CdZnSe2 in Cm, Li on Zn's site, site 2a at 0.75 0 0.24; r²SCAN+rVV10 with HSE06 band edges; (1-/0) CTL above the VBM: 0.06 eV; (1-/0) CTL below the CBM: 1.79 eV
KBOF2 in P21/c, Si_B, 4e Wyckoff site, (x, y, z) = (0.35, 0.23, 0.87); r²SCAN with HSE06 band edges; (1-/1+) CTL above the VBM: 5.71 eV; (1-/1+) CTL below the CBM: 2.40 eV
CuErS2 in Pnma, V_S, on the 4c site with fractional coordinates (0.3, 0.25, 0.26); DD-RSH-CAM (remark: further charges may be stable; 4f levels left out); (0/2+) CTL above the VBM: 1.61 eV; (0/2+) CTL below the CBM: 1.45 eV
scheelite-type VScO4, N_O; r²SCAN with HSE06 band edges (remark: further charges may be stable); (1+/3+) CTL above the VBM: 1.72 eV; (1+/3+) CTL below the CBM: 2.26 eV; (1-/1+) CTL above the VBM: 1.90 eV; (1-/1+) CTL below the CBM: 2.08 eV
SnHf3Sr4O12 in P-1, V_Hf, Wyckoff 1b, (x, y, z) = (0, 0, 0.5); r²SCAN with HSE06 band edges; (4-/3-) CTL above the VBM: 1.95 eV; (4-/3-) CTL below the CBM: 3.98 eV
MgSO4·H2O in C2/c, Mg vacancy; HSE; (1+/2+) CTL above the VBM: 0.27 eV; (1+/2+) CTL below the CBM: 7.40 eV
LaKTe2 in R-3m, V_Te; HSE (remark: further charges may be stable); (1+/2+) CTL above the VBM: 1.54 eV; (1+/2+) CTL below the CBM: 0.66 eV
HfO2 in Pca21, Ta_Hf; HSE; (0/1+) CTL above the VBM: 4.66 eV; (0/1+) CTL below the CBM: 1.42 eV; (1-/0) CTL above the VBM: 5.16 eV; (1-/0) CTL below the CBM: 0.93 eV
Ti7Zr5O24 in Pc, H_i; r²SCAN with HSE06 band edges (remark: further charges may be stable); (1-/1+) CTL above the VBM: 4.03 eV; (1-/1+) CTL below the CBM: 0.81 eV
double perovskite PtMgLa2O6, V_O, 4e Wyckoff site, (x, y, z) = (0.34, 0.21, 0.04); r²SCAN with HSE06 band edges (remark: further charges may be stable); (1+/2+) CTL above the VBM: 0.46 eV; (1+/2+) CTL below the CBM: 3.44 eV
SnPtSe in Pca21, F_Se; HSE (remark: further charges may be stable); (0/1+) CTL above the VBM: 0.64 eV; (0/1+) CTL below the CBM: 0.00 eV
cubic diamond (C), N_C; HSE; (0/1+) CTL above the VBM: 3.44 eV; (0/1+) CTL below the CBM: 1.87 eV; (1-/0) CTL above the VBM: 4.59 eV; (1-/0) CTL below the CBM: 0.71 eV; vs lab value: C (diamond, Fd-3m): defect level below the conduction band = 1.7 eV (for N, donor, deep level), defect level below the conduction band = 1.7 eV (for N, deep donor)